Crystal & Space group & Method & Result \\
\hline
NaLi2SbCl6 & No. 146 & r2SCAN meta-GGA & shortest Li–Cl bond length 2.41 Å; shortest Sb–Cl bond length 2.58 Å; shortest Na–Cl bond length 2.80 Å \\
Zr3Ir2Zn & Pmma & r2SCAN meta-GGA & shortest Zr–Ir bond length 2.75 Å; shortest Zr–Zn bond length 2.84 Å \\
Sr2Y2Sn2O & No. 139 & r2SCAN meta-GGA & shortest Y–O bond length 2.38 Å; shortest Sr–O bond length 2.99 Å; shortest Y–Sn bond length 3.24 Å \\
La2Au4InGe3 & No. 115 & r2SCAN meta-GGA & shortest Au–Ge bond length 2.50 Å; shortest Au–In bond length 2.74 Å; shortest La–Ge bond length 3.33 Å \\
Sr2Ag4SbAs3 & P-4m2 & r2SCAN meta-GGA & shortest Ag–As bond length 2.54 Å; shortest Ag–Sb bond length 2.80 Å; shortest Sr–As bond length 3.35 Å \\
SrCoIrAs2 & No. 119 & r2SCAN meta-GGA & shortest Co–As bond length 2.40 Å; shortest Ir–As bond length 2.40 Å; shortest Sr–As bond length 3.33 Å \\
CsNi(CN)2Br & No. 139 & r2SCAN meta-GGA & shortest C–N bond length 1.16 Å; shortest Ni–C bond length 1.84 Å; shortest Ni–N bond length 2.03 Å; shortest Ni–Br bond length 2.62 Å; shortest Cs–Br bond length 3.57 Å \\
EuMoO4Cl & No. 2 & r2SCAN meta-GGA & shortest Mo–O bond length 1.75 Å; shortest Eu–O bond length 2.34 Å; shortest Eu–Cl bond length 2.79 Å \\
TlCu(CO3)(OH) & No. 176 & r²SCAN+rVV10 & shortest H–O bond length 0.96 Å; shortest C–O bond length 1.27 Å; shortest Cu–O bond length 1.92 Å; shortest Tl–O bond length 2.56 Å \\
I3Cl & No. 36 & r²SCAN+rVV10 & shortest I–Cl bond length 2.53 Å; shortest I–I distance 2.89 Å \\
YSiBO5 & P31 & r2SCAN meta-GGA & shortest B–O bond length 1.44 Å; shortest Si–O bond length 1.60 Å; shortest Y–O bond length 2.28 Å \\
Co2Sn3 & No. 15 & r2SCAN meta-GGA & shortest Co–Sn bond length 2.50 Å \\
Sn3P4 & No. 166 & r²SCAN+rVV10 & shortest P–P distance 2.15 Å; shortest Sn–P bond length 2.65 Å \\
C2H6OSe & No. 2 & r²SCAN+rVV10 & shortest C–H bond length 1.09 Å; shortest O–Se bond length 1.68 Å \\
Ba2Pt8Ge & Amm2 & r2SCAN meta-GGA & shortest Pt–Ge bond length 2.40 Å; shortest Pt–Pt distance 2.67 Å; shortest Ba–Pt bond length 3.16 Å \\
La3MgO & Pm-3m & r²SCAN+rVV10 & shortest La–O bond length 2.55 Å; shortest La–Mg bond length 3.61 Å \\
CsErVBr6 & P312 & r²SCAN+U+rVV10 & shortest V–Br bond length 2.66 Å; shortest Er–Br bond length 2.76 Å; shortest Cs–Br bond length 3.56 Å \\
SnP4 & P21/c & r2SCAN meta-GGA & shortest P–P distance 2.19 Å; shortest Sn–P bond length 2.84 Å \\
NiPtCu & I4mm & r2SCAN meta-GGA & shortest Ni–Cu bond length 2.49 Å; shortest Ni–Pt bond length 2.59 Å \\
Ni5V2O8(OH)4 & No. 12 & r²SCAN+U & shortest O–H bond length 0.97 Å; shortest V–O bond length 1.71 Å; shortest Ni–O bond length 1.98 Å \\
FeNi6Al3 & No. 11 & r2SCAN meta-GGA & shortest Fe–Ni bond length 2.38 Å; shortest Ni–Al bond length 2.41 Å; shortest Ni–Ni distance 2.48 Å \\
Rb3Pb2PaS6 & No. 12 & r²SCAN+rVV10 & shortest Pa–S bond length 2.67 Å; shortest Pb–S bond length 2.97 Å; shortest Rb–S bond length 3.25 Å \\
WCo2Rh & Amm2 & r2SCAN meta-GGA & shortest W–Co bond length 2.53 Å; shortest Co–Rh bond length 2.57 Å \\
Tl4AlF7 & No. 12 & r²SCAN+rVV10 & shortest Al–F bond length 1.78 Å; shortest Tl–F bond length 2.43 Å \\